Simulation summary

Q: What does one-shot HSE06 on r2SCAN+rVV10 orbitals and geometries give for a free-standing Hf0.5Zr0.5O2 slab (parent phase: polar orthorhombic Pca21, orientation: (101), cation layers: 6) (polar along c, Hf and Zr ordered in alternate layers, positive face with 3 adsorbed H2O minus 1 H⁺, negative face with 3 adsorbed H2O plus 1 H⁺, all per 37 Å²) (remark: not checked against measurements; the bare film is only metastable)?
A: The total adsorption energy E_ads of H2O per cell, referenced to the clean film (negative = exothermic) is -7.985 eV.